Simulation summary

HSE12 run on AgZnCdGaTe4 (Pm) finished: V/N = 31.6 Å³/atom
DFT-HSE06 run on Cs2VF4 (I4/mmm) (remark: not the ground state) finished: calculated E_gap = 3.18 eV
r2SCAN+D3(BJ)-ATM run on HC2N3 (Cmc21), (110) surface, 7.7 Å film finished: ionization potential (IP) = 6.82 eV
r2SCAN+D3(BJ) run on SnPtS2Se2 (C2/m), sheet, 1 layer (remark: doubtful) finished: electron affinity = 4.76 eV
DFT-HSE06 run on TiSi2 (C2/c), palladium on the silicon site (Pd_Si) (12-fold site), 1 of 20 replaced (remark: doubtful: it includes the strain energy of another functional's geometry) finished: substitution energy E_sub = 0.00 eV
MGGAC run on RhPd2In6 (P-3m1), (11-20) surface, 8.9 Å film finished: electron work function = 4.36 eV
r2SCAN+D3(BJ) run on VTaCSe2 (P3m1), 2D sheet, layer number N = 1 finished: electronic DOS in a window of about ±0.2 eV centered on the Fermi energy = 0.214 states/eV per atom
rev-vdW-DF2 run on Hf2NbTe2 (I4/mmm), 2D sheet, 2L finished: calculated E_gap = 0.00 eV
DFT-r2SCAN run on Sc8As3Se4 (C2/m), Sn substituting for As (site 2 of 2), 1 in 6 finished: substitution energy E_sub = 2.33 eV
PET-OMat-S (machine-learned potential) run on rock-salt ScS (Fm-3m), Re substituting for Sc, 1 in 16 (remark: doubtful) finished: substitution energy E_sub = 4.78 eV
PET-OMat-S (machine-learned potential) run on Sr2Pd4P3 (I-4m2) finished: K0 = 94 GPa
PET-MAD-S 1.6 (machine-learned potential) run on LiAgCu16 (C2/m) finished: heat of formation = 0.02 eV atom⁻¹